Simulation summary

Q: What does PET-OMat-S (machine-learned potential) give for PdPt2Au2Ag in Amm2?
A: The bulk elastic modulus is 163 GPa.